Compound & Space group & System & Method & Remark & Result \\
\hline
β-YF$_3$ & - & Ca at the Y position (CaY) & r2SCAN with HSE06 band edges & further charges may be stable & full width at half maximum of the emission band at 300 K for electron capture at charge 0 1.01 eV \\
SrNiC$_2$ & Amm2, No. 38 & (102) surface plane, outermost layer Ni, subsurface Sr, from the bulk band edges & HSE06 & - & EA 2.9 eV \\
K$_4$Fe$_2$O$_5$ & P2$_1$/c, No. 14 & (011) surface plane, outermost layer O, subsurface K, from the bulk band edges & r2SCAN+U & - & IP 3.5 eV \\
ordered Mg$_{0.5}$Cd$_{0.5}$O & R3m, No. 160 & Li at the Cd position (LiCd) & r2SCAN with HSE06 band edges & further charges may be stable & number of unpaired electrons in the 0 charge state 1; number of unpaired electrons in the -1 charge state 0.00 \\
In5SnSb3Te & P1 & (1-11) surface, ending in 3 In (out of 5 In) over SnSb3Te & r2SCAN+rVV10 & - & workfunction 4.5 eV \\
Ca$_2$Bi$_2$O$_5$ & P2$_1$/c, No. 14 & vacancy on the Bi sublattice (VBi) & r2SCAN with HSE06 band edges & By its imaginary polar vibration the perfect crystal would distort at 0 K, and these numbers are for the undistorted form & number of unpaired electrons in the -1 charge state 0.00; number of unpaired electrons in the -2 charge state 1; number of unpaired electrons in the -3 charge state 0.00 \\
TiW7 & P4/mmm & (001) surface, ending in 2 W over 2 W and 2 W & r2SCAN & - & workfunction 4.1 eV \\
GaVO$_4$ & Cmcm, No. 63 & Si at the Ga position ($\mathrm{Si_{Ga}}$), in the growth that favours it most & r2SCAN with HSE06 band edges & further charges may be stable & formation energy at the VBM for charge state +1 -1.54 eV; formation energy at the VBM for charge state 0 2.31 eV \\
ordered CuGaSe$_{1.5}$S$_{0.5}$ & C2, No. 5 & (11$\bar{1}$) surface plane, outermost layer CuGaSeS, subsurface GaSe$_2$, from the bulk band edges & HSE06 & - & EA 4.2 eV \\
zircon-type HoAsO$_4$ & - & Ce at the Ho position (CeHo) & HSE06 & 4f levels left out & (+1/0) charge transition level above the VBM 2.69 eV; (+1/0) charge transition level below the CBM 3.38 eV; (0/-2) charge transition level above the VBM 5.54 eV; (0/-2) charge transition level below the CBM 0.54 eV \\
Ge$_x$Pt$_{1-x}$Te (x = 0.867) & R3m, No. 160 & random mixed crystal & r2SCAN+rVV10 & - & formation energy from the elements 0.0 eV per atom \\
MgInAlTe$_4$ & I$\bar{4}$, No. 82 & H interstitial ($\mathrm{H_{i}}$), in the growth that favours it most & r2SCAN+rVV10 with HSE06 band edges & - & formation energy with the Fermi level at midgap 1.71 eV \\
quartz (SiO$_2$) & P3$_2$21, No. 154 & C at the Si position neighboring the F interstitial ($\mathrm{C_{Si}}$–$\mathrm{F_{i}}$) & HSE06 & some electrons of C_Si–F_i(-3) may be the host's own; C_Si–F_i(-3) may not be converged; C_Si–F_i can rearrange into a lower defect; some electrons of C_Si(-2) may be the host's own; the host may rearrange around C_Si(-2); F_i can rearrange into a lower defect & binding energy E$_b$ for Fermi level at the conduction band minimum (energy cost of separating the pair) -0.70 eV \\
Ba$_2$OTe & P4/nmm, No. 129 & H interstitial ($\mathrm{H_{i}}$), in the growth that favours it most & r2SCAN+rVV10 with HSE06 band edges & - & formation energy at the VBM for charge state +1 -0.93 eV; formation energy at the VBM for charge state -1 3.17 eV \\
Sr$_2$MnTiO$_6$ & Fm$\bar{3}$m, No. 225 & (110) surface plane, outermost layer half a layer of O, subsurface Sr$_2$MnTiO$_2$ & r2SCAN+U & - & direction-averaged surface stress (tensile positive) 0.0 N/m \\
BaPtGe & P2$_1$3, No. 198 & (100) surface plane, outermost layer Ge, subsurface Ba & r2SCAN & - & workfunction 3.0 eV \\
SrSnS$_2$ & P2$_1$/c, No. 14 & (001) surface plane, outermost layer S, subsurface Sn, from the bulk band edges & r2SCAN+rVV10 & - & EA 2.8 eV \\
GaN & - & Ge migration by the vacancy mechanism, wurtzite, on Ga's site, paired with a vacancy of Ga, charge -2 & CCSD(T) embedded in RPA+ & this method missed its lab check & hopping barrier within the (0 0 1) plane 2.67 eV \\
Mg$_2$Al$_2$Se$_5$ & P$\bar{3}$m1, No. 164 & interstitial Al ($\mathrm{Al_{i}}$) & r2SCAN+rVV10 with HSE06 band edges & further charges may be stable & zero-phonon line for hole capture in charge state +2 1.27 eV; Franck–Condon shift for hole capture at charge +2 1.44 eV; average phonon energy ⟨ħω⟩ for hole trapping at a defect of charge +2 24 meV; Huang–Rhys factor (lower bound) for hole capture in the +2 charge state 60.0; classical barrier height E$_b$ for nonradiative h⁺ capture at q = +2 0.01 eV \\
Mg$_x$Ca$_{1-x}$S (x = 0.492) & Fm$\bar{3}$m, No. 225 & random mixed crystal & r2SCAN & - & avg. NN spacing (Mg–S) 2.68 Å; avg. NN spacing (Ca–S) 2.79 Å \\
ordered Mg$_{0.5}$Hg$_{0.5}$SnP$_2$ & I$\bar{4}$, No. 82 & O at the P position (OP) & r2SCAN+rVV10 with HSE06 band edges & - & number of unpaired electrons in the +1 charge state 0.00; number of unpaired electrons in the 0 charge state 1; number of unpaired electrons in the -1 charge state 0.00 \\
L10 FePt & P4/mmm, No. 123 & dilute Rh dopant & r2SCAN & it replaces Pt & E$_{sol}$ at the solubility limit 0.03 eV; ΔV on adding the solute -0.7 Å³ per solute atom; impurity magnetic moment 0.8 μ_B \\
C7H7AgO3S & P21/c & - & r2SCAN+rVV10 & - & exfoliation energy per unit area 11.5 meV Å⁻²; layer exfoliation energy (ΔE$_{exf}$) 7 meV/atom; IE (monolayer) 4.77 eV; electron affinity (EA) of a single layer 1.38 eV; layer thickness z$_{max}$ − z$_{min}$ from atomic coordinates 15.17 Å \\
zinc-blende GaAs & - & interstitial As ($\mathrm{As_{i}}$), in the growth that favours it most & r2SCAN with HSE06 band edges & - & formation energy at the VBM for charge state +3 3.54 eV; formation energy at the VBM for charge state +2 3.47 eV; formation energy at the VBM for charge state +1 3.49 eV; formation energy at the VBM for charge state 0 3.82 eV; formation energy at the VBM for charge state -1 4.84 eV; formation energy at the VBM for charge state -2 6.74 eV \\